| crystal | space group | system | theory | result |
|---|---|---|---|---|
| silver chromium titanium sulfide AgCrTiS₄ | P2, #3 | Cr_{Ti}⁰ defect (site 1 of 2), 28-atom cell | GGA-PBEsol | theoretical E_gap (HOMO-LUMO) 0.000 eV |
| kesterite CZTSe | I4̄, #82 | W_{Sn} defect, 1 in 5 | r²SCAN+D3(BJ)-ATM | theoretical E_gap (HOMO-LUMO) 0.153 eV |
| WMo2S3Se3 | P3m1 | Ta substituting for Mo (next to 3 S and 3 Se), 1 in 8 | rVV10 | theoretical E_gap (HOMO-LUMO) 0.000 eV |
| tantalum phosphide | I4₁md, #109 | Sc_{Ta} defect, 1 in 18 | LDA (VWN) | theoretical E_gap (HOMO-LUMO) 0.000 eV |
| ordered GaP₀.₁₂₅As₀.₈₇₅ | R3, #146 | - | GGA-PBEsol | theoretical E_gap (HOMO-LUMO) 0.000 eV |
| ordered Sn₀.₈Ge₀.₂Te | C2/m, #12 | - | AM05 | theoretical E_gap (HOMO-LUMO) 0.000 eV |
| cadmium mercury zinc telluride Cd₂HgZnTe₄ | Amm2, #38 | Bi_{Te} defect (next to 2 Cd and 2 Hg), 1 in 16 | HSE | theoretical E_gap (HOMO-LUMO) 0.000 eV |
| potassium magnesium antimonide KMg₄Sb₃ | P4/mmm, #123 | Va_{Sb}⁰ defect (8-fold site), 32-atom cell | optB86b-vdW | theoretical E_gap (HOMO-LUMO) 0.000 eV |
| TiRuFeGe | F-43m | Tl substituting for Ge, 1 in 8 | MVS | theoretical E_gap (HOMO-LUMO) 0.000 eV |
| In2GaN3 | Cc | Zn substituting for Ga, 1 in 6 | GGA-PBEsol | theoretical E_gap (HOMO-LUMO) 0.000 eV |
| copper mercury indium selenide CuHg₂InSe₄ | Cm, #8 | - | OFR2 | theoretical E_gap (HOMO-LUMO) 0.000 eV |
| Ga6Ge5 | R-3c | - | DFT-LDA | theoretical E_gap (HOMO-LUMO) 0.000 eV |
| ordered Sc₀.₆₂₅Al₀.₃₇₅N | P4mm, #99 | - | PBEsol+SOC | theoretical E_gap (HOMO-LUMO) 0.146 eV |
| As1 Ga1 In7 Sb7 | Cm, #8 | Va_{Sb}⁰ defect (site 6 of 7), 48-atom cell | DFT-LDA | theoretical E_gap (HOMO-LUMO) 0.000 eV |
| HgAs2 | P-3m1 | Al substituting for Hg, 16.7% Al | HSE | theoretical E_gap (HOMO-LUMO) 0.000 eV |
| As1 Ga4 N3 | Pm, #6 | - | HSE | theoretical E_gap (HOMO-LUMO) 0.133 eV |
| Al1 As2 In5 Sb4 | P1, #1 | Va_{Sb}⁰ defect (site 4 of 4), 36-atom cell | HSE | theoretical E_gap (HOMO-LUMO) 0.000 eV |
| indium gallium aluminum phosphide In₃GaAl₃P₇ | Cm, #8 | Va_{P}⁰ defect (site 3 of 7), 42-atom cell | HSE | theoretical E_gap (HOMO-LUMO) 0.000 eV |
| InGa3PAs3 | R3m | neutral Ga vacancy (site 2 of 3), 32-atom cell | DFT-LDA | theoretical E_gap (HOMO-LUMO) 0.000 eV |
| ordered Sn₀.₃₁₂₅Ge₀.₄₃₇₅Si₀.₂₅ | P3m1, #156 | Pb_{Sn} defect (next to 3 Si and 1 Sn), 1 in 15 | HSE | theoretical E_gap (HOMO-LUMO) 0.157 eV |
| Bi4 Se7 Si1 | P3̄m1, #164 | Ge_{Bi} defect (site 1 of 2), 1 in 12 | HSE | theoretical E_gap (HOMO-LUMO) 0.000 eV; highest spin magnetic moment among all atomic sites 0.051 μB |
| Bi | P63/mmc | neutral Bi vacancy, 32-atom cell | r²SCAN | theoretical E_gap (HOMO-LUMO) 0.000 eV |
| As4 Ga3 In5 Sb4 | P1, #1 | Ga_{In}⁰ defect (site 2 of 5), 32-atom cell | MS-PBEl | theoretical E_gap (HOMO-LUMO) 0.000 eV |
| 3C-SiC | F-43m | Nb substituting for Si, 1 in 27 | DD-PBE0 | theoretical E_gap (HOMO-LUMO) 0.000 eV |